First-principles data

compound & symmetry & method & result \\
\hline
hexagonal CaCo2In9 & P6/mmm & r²SCAN & electric field gradient V_zz at Ca -0.56 ×10²¹ V/m²; Ca quadrupolar asymmetry parameter η_Q 0.00; absolute value of eQV_zz/h at the calcium nucleus 0.552 MHz; maximum calcium nuclear quadrupole resonance (NQR) frequency 0.118 MHz; electric field gradient V_zz at Co -1.08 ×10²¹ V/m²; Co quadrupolar asymmetry parameter η_Q 0.00 \\
tetragonal Y2CuSb4 & P-4m2 & r2SCAN+rVV10 & electric field gradient V_zz at Y -0.70 ×10²¹ V/m²; Y quadrupolar asymmetry parameter η_Q 0.65; electric field gradient V_zz at Cu 0.82 ×10²¹ V/m²; Cu quadrupolar asymmetry parameter η_Q 0.00; absolute value of eQV_zz/h at the copper nucleus 4.38 MHz; maximum copper nuclear quadrupole resonance (NQR) frequency 2.19 MHz \\